Calculated properties

At the transition-state theory on RPBE with PBEsol's prefactor level, a single adatom of Cu on Ta(110) with one quarter of its top-layer sites taken by Cr (remark: not checked against measurements; the added element's arrangement is assumed; the prefactor is assumed, and may be tenfold off) shows a rate per path of exchange with a surface atom (25 °C) of 3.4e-13 s⁻¹, a rate per path of exchange with a surface atom (100 °C) of 3.2e-08 s⁻¹, a rate per path of exchange with a surface atom (250 °C) of 0.015 s⁻¹ and a rate per path of exchange with a surface atom (400 °C) of 21 s⁻¹.